With ωB97X-D3(BJ), we obtain for the gas-phase reaction RuO4 + Si(NH2)(OSiH3)3 → RuO3(NHSi(OSiH3)3)(OH) (second reactant: a molecular model of an amino group on oxide; surface modeled: silicon oxynitride) (remark: a species has a lower, rearranged form) a Hirshfeld charge on the Ru in the product of 1.01 e. Calculations on an isolated neutral Mg–Mo atom pair (for the lowest-energy unrestricted determinant found) with scalar-relativistic r2SCAN (remark: spin-contaminated, so the true ground state's may differ) yield a net number of unpaired spins (1.8 Å apart) of 4 and a net number of unpaired spins (2 Å apart) of 4.